First-principles data

r2SCAN meta-GGA run on orthorhombic LaY₂Ga₄ in Immm, #71 finished: volume = 23.9 Å³/atom
r²SCAN+rVV10 run on orthorhombic HgZn₂S₃ in Fdd2, #43, (100) slab finished: surface energy = 0.55 J/m2
r2SCAN meta-GGA run on rhombohedral zinc orthogermanate finished: density = 4.78 g/cm³, energy above competing phases = 8 meV/atom, cohesive energy = 4.34 eV/atom; vs measured: density 4.823 g/cm³ (R-3)
r2SCAN meta-GGA run on tetragonal Ti₂Mo₃Si₃ in I4/m, #87, (121) slab finished: work function = 4.46 eV
r2SCAN meta-GGA run on monoclinic Y₂Rh₂Si in C2/c, #15 finished: density = 7.03 g/cm³, energy above competing phases = 45 meV/atom, cohesive energy = 5.75 eV/atom, states at Fermi level = 0.65 per eV per atom
r2SCAN meta-GGA run on trigonal Zr₁₀Al₆O in P3̄1m, #162 finished: net magnetic moment = 0.00 μB/atom
r2SCAN meta-GGA run on orthorhombic Ti₅Co in Cmcm, #63 finished: net magnetic moment = 0.00 μB/atom
r²SCAN, against HSE06's band edges run on orthorhombic aluminium molybdate, Bi_Mo finished: defect's donor level, below the conduction-band bottom = 3.07 eV, defect's acceptor level, above the valence-band top = 2.21 eV, defect's deepest level, from the nearer band edge = 2.21 eV